Computed values

| crystal | space group | measured | method | result |
|---|---|---|---|---|
| Ca3Al2Ge4 | C2/m, no. 12 | - | r2SCAN | density of states at the Fermi energy 0.022 per eV per atom |
| γ-Ba4Ta2O9 | P63/m, no. 176 | - | r2SCAN | zz component of the Ta electric-field-gradient tensor in its principal axis system 16.6 ×10²¹ V/m²; Ta quadrupolar asymmetry parameter η_Q 0.00; Ta quadrupolar coupling magnitude 1273 MHz; position of the highest-frequency peak in the tantalum NQR spectrum 273 MHz |
| LaRh6Ga12 | R-3m, no. 166 | - | r2SCAN | zz component of the La electric-field-gradient tensor in its principal axis system -2.27 ×10²¹ V/m²; La quadrupolar asymmetry parameter η_Q 0.00; La quadrupolar coupling magnitude 11.3 MHz; position of the highest-frequency peak in the lanthanum NQR spectrum 2.42 MHz; zz component of the Rh electric-field-gradient tensor in its principal axis system 3.21 ×10²¹ V/m²; Rh quadrupolar asymmetry parameter η_Q 0.65 |
| Ca2AgSn2 | C2/m | - | r2SCAN | unscreened Drude plasma energy 3.21 eV; minimum principal-axis bare plasma energy ħω_p,min 2.66 eV; lowest plasmon energy 12.12 eV; solar absorptance of an opaque sample 52 %; VLT (10 nm film) 24 %; hyperbolic bandwidth 0.12 eV |
| LiAc3V2O9 | C2, no. 5 | - | r2SCAN+U | d_NN(V–O) 1.80 Å; d_NN(Li–O) 2.02 Å; d_NN(Ac–O) 2.67 Å |
| Pb2UF8 | I4/mmm, no. 139 | - | r2SCAN+U shifted to the HSE06 gap | photon energy hν at the 1 per micron onset of direct absorption 5.48 eV; calculated absorption threshold measured from the band-gap energy 2.22 eV; photon energy hν at the 10 per micron onset of direct absorption 6.83 eV; linear absorption coefficient (direct transitions, 589 nm) 0.00 per μm; ideal solar cell efficiency for a 0.5 μm thick absorber with direct absorption only 0.2 % |
| Ce6OsBr10 | P-1, no. 2 | - | r2SCAN+U | cell volume per atom 36 Å^3/atom |
| NaLiPo | Pnma | - | r2SCAN+rVV10 | E_form -1.0 eV per atom |
| LaAl3Si2 | P6/mmm, no. 191 | - | r2SCAN | zz component of the La electric-field-gradient tensor in its principal axis system 6.82 ×10²¹ V/m²; La quadrupolar asymmetry parameter η_Q 0.00; La quadrupolar coupling magnitude 34.0 MHz; position of the highest-frequency peak in the lanthanum NQR spectrum 7.28 MHz; zz component of the Al electric-field-gradient tensor in its principal axis system 0.15 ×10²¹ V/m²; Al quadrupolar asymmetry parameter η_Q 0.61 |
| Cs2NaLi3As2 | Pm | - | r2SCAN+rVV10 | cell volume per atom 28 Å^3/atom |
| TTB-type K2CeNb5O15 | - | - | r2SCAN+U | occupation n_4d per Nb atom 2.5; normalized first moment of the occupied Nb 4d projected density of states about the VBM -5.69 eV; occupation n_2p per O atom 4.9; normalized first moment of the occupied O 2p projected density of states about the VBM -4.18 eV |
| NbCrMnGa | F-43m | - | r2SCAN | 450 nm reflectance 58 %; 550 nm reflectance 56 %; 633 nm reflectance 53 %; 650 nm reflectance 53 % |
| Sc3Ru2Au | P4/mmm | - | r2SCAN | cell volume per atom 17 Å^3/atom |
| Rh2Ge | P63/mmc, no. 194 | - | r2SCAN | E_form -0.4 eV per atom |
| Ba2ScV3O11 | P21/c, no. 14 | - | r2SCAN | m_e*[010] 3.8 m_e; electron m* at 2° relative to the c axis 9.2 m_e; m_n* at 2° to the bc-plane normal 19 m_e |
| BaRu2Ga2C | P4/mmm | - | r2SCAN | absorptive part ε_2 of the interband dielectric function averaged from 800 to 2500 nm 25 |
| CrSi2 (chromium disilicide) | Fddd, no. 70 | CrSi2 (C40, P6222): electron mass = 12 m_e (density-of-states) | r2SCAN | effective mass of electrons 0.55 m_e |
| Rb3CeBi3S8 | R-3m, no. 166 | - | r2SCAN+rVV10 | zz component of the Bi electric-field-gradient tensor in its principal axis system -4.57 ×10²¹ V/m²; Bi quadrupolar asymmetry parameter η_Q 0.93; Bi quadrupolar coupling magnitude 46.6 MHz; position of the highest-frequency peak in the bismuth NQR spectrum 7.20 MHz |
| TaRu2P | Pnma | - | r2SCAN | bare plasma frequency ω_pl 2.12 eV; r.m.s. Fermi speed 2.87 ×10⁵ m/s; product of resistivity and mean free path 32.3 ×10⁻¹⁶ Ω m²; minimum plasma energy ħω_p 1.95 eV; maximum Drude plasma frequency 2.34 eV; figure of merit ρλ along the optimal transport axis 26.6 ×10⁻¹⁶ Ω m² |
| CaSn2Se4 | Cmcm | - | r2SCAN+rVV10 | ⟨V_Bader⟩(Ca) 14.8 Å^3; ⟨V_Bader⟩(Sn) 19.3 Å^3; ⟨V_Bader⟩(Se) 32.0 Å^3 |
| AgAu7In2Bi2 | C2/m, no. 12 | - | r2SCAN | volume-normalised absorption cross-section of a small spherical particle in water over 400–700 nm 17 μm²/μm³; volume-normalised absorption cross-section of a small spherical particle in water over 700–1350 nm 2.0 μm²/μm³ |
| CuRe2(NH3)4O8 | P-1, no. 2 | - | HSE06 | calculated direct band gap 3.96 eV; calculated band gap with SOC 3.86 eV |
| Ti3CrCo2 | P4/mmm, no. 123 | - | r2SCAN | occupation n_3d per Ti atom 2.9; E_F-referenced center of mass of the occupied Ti 3d partial DOS -1.99 eV; occupation n_3d per Cr atom 5.2; E_F-referenced center of mass of the occupied Cr 3d partial DOS -1.72 eV; occupation n_3d per Co atom 7.8; E_F-referenced center of mass of the occupied Co 3d partial DOS -2.43 eV |
| PbO | I4/m | PbO (phase not stated): band gap = 2.8 eV | HSE06 | calculated VBM–CBM gap 2.1 eV |
| MgCoIrAl | F-43m, no. 216 | - | r2SCAN | d_NN(Co–Al) 2.60 Å; d_NN(Mg–Co) 2.60 Å; d_NN(Mg–Ir) 2.60 Å |
| Na3Ag3HgF8 | R-3m, no. 166 | - | r2SCAN | E_above_hull 42 meV/atom; crystal binding energy relative to isolated atoms 3.21 eV per atom; volumetric mass density 5.63 g/cm³; heat of formation with spin-orbit effects included -1.920 eV per atom |
| Zr2Au3Al4 | Cmce, no. 64 | - | r2SCAN | occupation n_4d per Zr atom 3.2; E_F-referenced center of mass of the occupied Zr 4d partial DOS -1.84 eV; occupation n_5d per Au atom 9.5; E_F-referenced center of mass of the occupied Au 5d partial DOS -5.91 eV; occupation n_3p per Al atom 2.4; E_F-referenced center of mass of the occupied Al 3p partial DOS -3.74 eV |
| AlOF (aluminium oxyfluoride) | Pmmn, no. 59 | - | r2SCAN+rVV10 shifted to the HSE06 gap | photon energy hν at the 1 per micron onset of direct absorption 7.82 eV; calculated absorption threshold measured from the band-gap energy 0.10 eV; photon energy hν at the 10 per micron onset of direct absorption 9.39 eV; linear absorption coefficient (direct transitions, 589 nm) 0.00 per μm; ideal solar cell efficiency for a 0.5 μm thick absorber with direct absorption only 0.0 % |
| La2MgIr2 | P4/mbm, no. 127 | - | r2SCAN | 450 nm reflectance 56 %; 550 nm reflectance 57 %; 633 nm reflectance 58 %; 650 nm reflectance 59 % |
| Dy2GeTaN5 | Cmc21 | - | r2SCAN | d_NN(Ge–N) 1.85 Å; d_NN(Ta–N) 1.98 Å; d_NN(Dy–N) 2.37 Å |
| Sr2CaPbSe4 | P2/m, no. 10 | - | r2SCAN shifted to the HSE06 gap + SOC | calculated absorption threshold measured from the band-gap energy 0.05 eV; photon energy hν at the 10 per micron onset of direct absorption 3.09 eV; linear absorption coefficient (direct transitions, 589 nm) 0.00 per μm; ideal solar cell efficiency for a 0.5 μm thick absorber with direct absorption only 10.4 % |
| PrPdPb | P-62m | - | r2SCAN | bare plasma frequency ω_pl 2.49 eV; r.m.s. Fermi speed 3.91 ×10⁵ m/s; product of resistivity and mean free path 31.9 ×10⁻¹⁶ Ω m²; minimum plasma energy ħω_p 2.12 eV; maximum Drude plasma frequency 3.11 eV; figure of merit ρλ along the optimal transport axis 20.8 ×10⁻¹⁶ Ω m² |